First-principles data

Calculations on Te substituting for Sb in Ca3InNSb2 [Immm] (1 in 10) with DFT (PBEsol) yield an energy of substitution of -1.21 eV.

With hybrid DFT (HSE06), we obtain for Bi substituting for Pt ($\mathrm{Bi_{Pt}}$) in A15 Mo$_3$Pt [Pm$\bar{3}$n] (1 out of 8) (remark: doubtful) an energy of substitution of 1.80 eV.

Calculations on Sn substituting for In ($\mathrm{Sn_{In}}$) (site 2 of 3) in indium(II) telluride [C2/m] (1 out of 18) with PET-OMat-S+D3(BJ) (machine-learned potential) yield an energy of substitution of 0.49 eV.

Calculations on Pb substituting for Ba ($\mathrm{Pb_{Ba}}$) in barium monouranate [Pbcm] (1 out of 4) with SCAN+rVV10 yield an energy of substitution of 4.95 eV.

Calculations on Ga substituting for Sn ($\mathrm{Ga_{Sn}}$) (site 2 of 2) in Sn$_2$BiTaO$_6$ [R3] (1 out of 8) with rMS-RPBEl (remark: doubtful: it includes the strain energy of another functional's geometry) yield an energy of substitution of 0.88 eV.

With DFT-LDA, we obtain for Cd substituting for Ca ($\mathrm{Cd_{Ca}}$) (14-fold site) in Ca$_9$Sn$_3$O$_2$ [P$\bar{3}$m1] (1 out of 18) (remark: doubtful: it includes the strain energy of another functional's geometry) an energy of substitution of 2.05 eV.

Calculations on In substituting for Cd ($\mathrm{In_{Cd}}$) in Ca$_2$CdBi$_2$ [Cmc2$_1$] (1 out of 6) with hybrid DFT (HSE06) (remark: doubtful: it includes the strain energy of another functional's geometry) yield an energy of substitution of 0.66 eV.

Calculations on Cl substituting for O ($\mathrm{Cl_{O}}$) in ScAl$_2$CNO [R$\bar{3}$m] (1 out of 8) with DFT (r2SCAN) yield an energy of substitution of 5.30 eV.

With BEEF-vdW, we obtain for Cd substituting for Zn ($\mathrm{Cd_{Zn}}$) in Sc$_2$RuZn$_4$ [P4/nmm] (1 out of 16) (remark: doubtful: it includes the strain energy of another functional's geometry) an energy of substitution of 0.59 eV.

With DFT (r2SCAN), we obtain for Cr substituting for W ($\mathrm{Cr_{W}}$) in TaWV$_2$C$_4$ [P2/m] (1 out of 4) (remark: doubtful: the cells may be in different spin or electronic states, so their differences needn't come from the stated change) an energy of substitution of -0.38 eV.

With DFT-LDA, we obtain for As substituting for N ($\mathrm{As_{N}}$) in RbVN$_2$ [Fd$\bar{3}$m] (1 out of 16) (remark: doubtful: it includes the strain energy of another functional's geometry) an energy of substitution of 2.50 eV.

Calculations on Pt substituting for Zn ($\mathrm{Pt_{Zn}}$) in wurtzite-derived Zn$_2$PN$_3$ (1 out of 12) with TM (remark: doubtful: it includes the strain energy of another functional's geometry) yield an energy of substitution of 3.98 eV.

With DFT (r2SCAN), we obtain for Zr substituting for Hf in CaHf2Ir2 [I4/mmm] (1 in 10) an energy of substitution of 0.13 eV.

Calculations on Hg substituting for In ($\mathrm{Hg_{In}}$) (site 1 of 2) in In$_2$PbBr$_6$ [R3] (1 out of 8) with PET-OMat-S (machine-learned potential) yield an energy of substitution of 1.90 eV.

Calculations on Sr substituting for La ($\mathrm{Sr_{La}}$) (next to 4 Al and 4 Mg) in MgLa$_3$Al$_2$ [P$\bar{3}$m1] (1 out of 18) with OFR2 (remark: doubtful: it includes the strain energy of another functional's geometry) yield an energy of substitution of 0.50 eV.

Calculations on Co substituting for Mn ($\mathrm{Co_{Mn}}$) in MnPd$_5$S [P4/mmm] (1 out of 4) with DFT (r2SCAN) yield an energy of substitution of 1.58 eV.

Calculations on Al substituting for In ($\mathrm{Al_{In}}$) in WZ indium monophosphide (1 out of 24) with BEEF-vdW (remark: doubtful: it includes the strain energy of another functional's geometry) yield an energy of substitution of -0.78 eV.

With SevenNet-0 (machine-learned potential), we obtain for Li substituting for Ag ($\mathrm{Li_{Ag}}$) in Pt$_6$AgIn [P4/mmm] (1 out of 4) an energy of substitution of -1.69 eV.

Calculations on Ga substituting for Zn in Co3ZnC [R-3m] (1 in 7) with BEEF-vdW (remark: doubtful: it includes the strain energy of another functional's geometry) yield an energy of substitution of -0.45 eV.

Calculations on S substituting for Se ($\mathrm{S_{Se}}$) (site 2 of 5) in Cd$_5$ZnSe$_5$Te [P1] (1 out of 10) with DFT (r2SCAN) yield an energy of substitution of -0.08 eV.

With DFT (r2SCAN), we obtain for Ga substituting for Hf in 1T-HfTe2 [P-3m1] (1 in 9) (remark: doubtful: it includes the strain energy of another functional's geometry) an energy of substitution of 3.04 eV.

Calculations on In substituting for Pb in Zr5Pb3Sb [P63/mcm] (1 in 12) with mBEEF (remark: doubtful: it includes the strain energy of another functional's geometry) yield an energy of substitution of 0.10 eV.

With DFT (r2SCAN), we obtain for Al substituting for Zn in La6Ru2Zn [C2/m] (1 in 4) an energy of substitution of -0.07 eV.

With DFT (PBEsol), we obtain for Ag substituting for Cd (site 3 of 3) in Cd3Ga2HfO8 [P1] (1 in 6) (remark: doubtful: it relaxed to a cell whose proportions differ from the given one's by over 8%) an energy of substitution of 2.63 eV.